DFT results

Crystal, Symmetry, Case, Functional, Remark, Result
trigonal Y3Sb2Se, P-3m1, "(11-20)-oriented surface, 4.2 Å thick", r2SCAN+D3(BJ)-ATM, -, average DOS within approximately ±0.2 eV of the Fermi level 0.533 states/eV per atom
La3Ni, Pnma, "(100) surface, 7.0 Å film", AM05, -, average DOS within approximately ±0.2 eV of the Fermi level 1.247 states/eV per atom
Au2Cu8Ge, -, "(100) thin film, ca. 13 Å thick, in the ordered crystal's own setting, outermost Au sites occupied by Ag", DFT (LDA), -, average DOS within approximately ±0.2 eV of the Fermi level 0.333 states/eV per atom
tetragonal LaIrSn3, I4mm, "(100)-oriented surface, 11.9 Å thick", HSE12s, -, average DOS within approximately ±0.2 eV of the Fermi level 0.314 states/eV per atom
Fe4Ni, R-3m, "(10-11) surface, 4.2 Å film", r2SCAN+rVV10, -, average DOS within approximately ±0.2 eV of the Fermi level 0.893 states/eV per atom; spin polarization near the Fermi level -66.36 %; largest atomic spin magnetic moment 3.086 Bohr magnetons
CsPtF6, -, "(11-20) thin film, ca. 8 Å thick, in the ordered crystal's own setting, outermost F sites occupied by Cl", DFT (r2SCAN), -, average DOS within approximately ±0.2 eV of the Fermi level 0.718 states/eV per atom
monoclinic Y2Pd2Cu3, C2/m, "(001)-oriented surface, 11.8 Å thick", DFT (r2SCAN), -, average DOS within approximately ±0.2 eV of the Fermi level 0.611 states/eV per atom
InPd4Sb3, Imm2, "(010) surface, 16.8 Å film", DFT (r2SCAN), -, average DOS within approximately ±0.2 eV of the Fermi level 0.534 states/eV per atom
CsCl-type LaTl, Pm-3m, "(110)-oriented surface, 13.9 Å thick", r2SCAN+SOC, -, average DOS within approximately ±0.2 eV of the Fermi level 0.948 states/eV per atom
Ru4Ir, R-3m, "(10-11) surface, 9.2 Å film", WC, -, average DOS within approximately ±0.2 eV of the Fermi level 1.302 states/eV per atom
Ge2Si3C5, Imm2, "sheet, 1 layer", DFT (LDA), -, average DOS within approximately ±0.2 eV of the Fermi level 0.129 states/eV per atom
rhombohedral BaRh2Sb, R-3m, "(10-10)-oriented surface, 7.8 Å thick", DFT (r2SCAN), "doubtful: the average over energy may be far from the value at the Fermi level itself, and can even change the other way", average DOS within approximately ±0.2 eV of the Fermi level 0.493 states/eV per atom
tetragonal Y2Pd2Ga, P4/mbm, -, DFT (r2SCAN), doubtful, average DOS within approximately ±0.2 eV of the Fermi level 0.456 states/eV per atom
Ag2Cu, P4/nmm, "(001) surface, 11.1 Å film", DFT (LDA), -, average DOS within approximately ±0.2 eV of the Fermi level 0.285 states/eV per atom
orthorhombic Ca3Pt2Au, Cmmm, "(100)-oriented surface, 4.9 Å thick", AM05, -, average DOS within approximately ±0.2 eV of the Fermi level 0.218 states/eV per atom
PdAuCuSn2, -, "(11-20) thin film, ca. 9 Å thick, in the ordered crystal's own setting, outermost Sn sites occupied by Sb", DFT (r2SCAN), -, average DOS within approximately ±0.2 eV of the Fermi level 0.332 states/eV per atom